First-principles data

Crystal; System; Functional; Length of the newly formed N–H bond in the second product [angstrom]; Second-product Mayer bond order for the newly created N–H bond; Hirshfeld partial charge q(N) in the second product [e]
gas-phase reaction Ni(tmeda)Cl2 + NH2 → Ni(CH3N(CH3)CH2CHN(CH3)CH3)Cl2 + NH3; tmeda: tetramethylethylenediamine; ωB97X-D3(BJ); 1.01; 1.00; -0.33